amorphous In-Zn oxide (In:Zn = 1:2), O atom (neighbours Zn at 1.95 Å (which has 4 O), Zn at 1.99 Å (3 O), In at 2.11 Å (5 O), In at 2.34 Å (6 O); 2.7 Å from the defect) at an O vacancy holding two H (charge 0; as two H on metals; the missing O was bonded to 1 In and 3 Zn; nearest metals Zn at 1.9 Å, Zn at 2.0 Å, In at 2.1 Å, Zn at 2.7 Å and Zn at 2.9 Å)
functional: HSE06 ΔSCF on r2SCAN geometries
remark: not checked against measurements; a learned potential made the glass
O 1s chemical shift in binding energy, referenced to the average of all O sites in the defect-free film: 0.64 eV